Computed values

Q: What does r²SCAN+rVV10 give for Ba/Zr co-doped SrTiO3 perovskite (2 Ba replacing Sr and 2 Zr replacing Ti per 8 f.u.) (SQS (one configuration), zero-stress relaxation, space group Cc) (remark: not checked against measurements)?
A: The average Zr–ligand bond length is 2.069 Å, the shortest bond distance involving zirconium is 2.028 Å, the effective coordination number (ECoN) of Zr is 6, the maximum deviation of zirconium from its ideal crystallographic position is 0.04 Å and the maximum deviation of oxygen from its ideal crystallographic position is 0.41 Å.

Task: estimate the r²SCAN+rVV10 result for gallium-doped tetragonal ZrO2 (space group P42/nmc) with Ga on 6.25% of its cation sites and compensating vacancies on 1.56% of its O sites (polar-phase (111) in-plane lattice, ε∥ = -1%, this phase in its lowest-energy epitaxial orientation, single quasirandom Zr30Ga2O63 supercell).
Answer: mean bond distance of Zr to its bonded neighbours 2.145 Å